Computed values

tetragonal Ga2GeSe (space group No. 122); HSE06; HSE06 conduction-band complexity factor: 0.9; m_e* (HSE06, lightest direction): 0.07 m_e; HSE06 electron effective mass along the heaviest direction: 0.07 m_e; min[E_CB2(k) − E_CB1(k)] for k near the CBM (HSE06): 0.72 eV; assured electron complexity factor (HSE06): 0.9; assured electron density-of-states effective mass (HSE06): 0.07 m_e